Calculated properties

When trigonal CoBr₂Cl₂ (P-3m1, No. 164) is calculated with r2SCAN+rVV10, the mass per unit volume is 3.87 g cm⁻³, the energy above the lowest-energy combination of other phases is 106 meV atom⁻¹ and the E_coh per atom is 2.65 eV atom⁻¹.

When tetragonal TeO₂ (tellurium(IV) oxide) (I-42d, No. 122) is calculated with r2SCAN+D4, the mass per unit volume is 6.14 g cm⁻³ and the energy above the lowest-energy combination of other phases is 86 meV atom⁻¹. When TeO2 (paratellurite, P41212) is measured, the density is 5.9 g/cm³ (single crystal, 293 K).

We ran DFT (r2SCAN) on monoclinic Mn₄Cu₂Te₅ (C2, No. 5) and found that its mass per unit volume is 5.40 g cm⁻³ and its E_coh per atom is 3.31 eV atom⁻¹.

We ran DFT (r2SCAN) on trigonal AlBeLuC₂ (P3m1, No. 156) and found that its mass per unit volume is 7.04 g cm⁻³ and its E_coh per atom is 5.89 eV atom⁻¹.

When orthorhombic In₂Fe₃Ag₅S₁₀ (Pmm2, No. 25) is calculated with DFT (r2SCAN), the mass per unit volume is 4.69 g cm⁻³, the energy above the lowest-energy combination of other phases is 32 meV atom⁻¹ and the E_coh per atom is 3.60 eV atom⁻¹.

We ran DFT (r2SCAN) on orthorhombic OsScSi (Pnma, No. 62) and found that its mass per unit volume is 9.08 g cm⁻³, its energy above the lowest-energy combination of other phases is 55 meV atom⁻¹, its E_coh per atom is 6.43 eV atom⁻¹ and its total DOS at the Fermi energy is 0.84 per eV per atom.

When tetragonal NiNa₄O₄ (P4₂/nmc, No. 137) is calculated with DFT (r2SCAN), the mass per unit volume is 2.53 g cm⁻³ and the E_coh per atom is 3.51 eV atom⁻¹.

When P2O2F4 (P21) is calculated with r2SCAN+D4, the mass per unit volume is 2.35 g cm⁻³ and the energy above the lowest-energy combination of other phases is 48 meV atom⁻¹.

When rhombohedral Al₈Cr (R-3, No. 148) is calculated with DFT (r2SCAN), the mass per unit volume is 3.19 g cm⁻³, the energy above the lowest-energy combination of other phases is 40 meV atom⁻¹, the E_coh per atom is 3.63 eV atom⁻¹ and the total DOS at the Fermi energy is 0.38 per eV per atom.

When Hg3O2Cl (P-1) is calculated with r2SCAN+D4, the mass per unit volume is 8.67 g cm⁻³.

When orthorhombic Re₂CaSrO₆ (Pmn2₁, No. 31) is calculated with DFT (r2SCAN), the mass per unit volume is 8.16 g cm⁻³ and the E_coh per atom is 5.90 eV atom⁻¹.

We ran DFT (r2SCAN) on hexagonal Zr₅Sb₃ (P6₃/mcm, No. 193) and found that its mass per unit volume is 7.55 g cm⁻³, its E_coh per atom is 5.28 eV atom⁻¹ and its total DOS at the Fermi energy is 0.69 per eV per atom.

When zinc-blende mercuric telluride is calculated with DFT (r2SCAN), the mass per unit volume is 7.68 g cm⁻³, the energy above the lowest-energy combination of other phases is -197 meV atom⁻¹, the E_coh per atom is 1.57 eV atom⁻¹ and the total DOS at the Fermi energy is 0.005 per eV per atom. When it is measured, the density is 8.17 g/cm³ and the cohesive energy is 295 kJ/mol (heats of formation).

We ran DFT (r2SCAN) on monoclinic Be₇Ni₁₁P₂ (C2/m, No. 12) and found that its mass per unit volume is 6.88 g cm⁻³, its energy above the lowest-energy combination of other phases is 93 meV atom⁻¹, its E_coh per atom is 4.62 eV atom⁻¹ and its total DOS at the Fermi energy is 0.43 per eV per atom.

We ran DFT (r2SCAN) on Na2CN2 (C2/m) and found that its mass per unit volume is 2.24 g cm⁻³, its energy above the lowest-energy combination of other phases is -161 meV atom⁻¹ and its E_coh per atom is 4.45 eV atom⁻¹.

When orthorhombic Cr₂CsF₆ (Imma, No. 74) is calculated with r2SCAN+rVV10, the mass per unit volume is 4.13 g cm⁻³, the energy above the lowest-energy combination of other phases is 10 meV atom⁻¹, the E_coh per atom is 4.57 eV atom⁻¹ and the total DOS at the Fermi energy is 0.32 per eV per atom.

When breathing pyrochlore Cr₄InCuS₈ is calculated with DFT (r2SCAN), the mass per unit volume is 4.17 g cm⁻³, the energy above the lowest-energy combination of other phases is -42 meV atom⁻¹ and the E_coh per atom is 4.11 eV atom⁻¹.

When hexagonal Mn₂AsP (P-6m2, No. 187) is calculated with DFT (r2SCAN), the mass per unit volume is 5.74 g cm⁻³, the energy above the lowest-energy combination of other phases is 17 meV atom⁻¹, the E_coh per atom is 3.66 eV atom⁻¹ and the total DOS at the Fermi energy is 0.44 per eV per atom.

When TaOsAs (F-43m) is calculated with DFT (PBE), the mass per unit volume is 13.55 g cm⁻³, the energy above the lowest-energy combination of other phases is 122 meV atom⁻¹, the E_coh per atom is 6.75 eV atom⁻¹ and the total DOS at the Fermi energy is 0.05 per eV per atom.

We ran r2SCAN+U+rVV10 on CoO (P4/nmm) and found that its mass per unit volume is 5.62 g cm⁻³ and its energy above the lowest-energy combination of other phases is 303 meV atom⁻¹. In experiments on CoO (Fm-3m), the density is 6.44 g/cm³ (single crystal, 298 K).

When monoclinic CoSrKF₆ (C2/m, No. 12) is calculated with r2SCAN+U, the mass per unit volume is 4.04 g cm⁻³ and the energy above the lowest-energy combination of other phases is 43 meV atom⁻¹.

We ran DFT (r2SCAN) on monoclinic Sr₂BC₃N₃ (P2₁/m, No. 11) and found that its mass per unit volume is 2.97 g cm⁻³, its energy above the lowest-energy combination of other phases is 464 meV atom⁻¹ and its E_coh per atom is 5.62 eV atom⁻¹.

When tetragonal Ga₂Mg₂BaN₄ (P4/m, No. 83) is calculated with DFT (r2SCAN), the mass per unit volume is 5.27 g cm⁻³, the energy above the lowest-energy combination of other phases is -22 meV atom⁻¹ and the E_coh per atom is 4.16 eV atom⁻¹.

We ran DFT (r2SCAN) on tetragonal Cr₂ZrH₄ (I4₁/a, No. 88) (NSP calculation) and found that its mass per unit volume is 6.11 g cm⁻³, its E_coh per atom is 3.22 eV atom⁻¹ and its total DOS at the Fermi energy is 0.61 per eV per atom.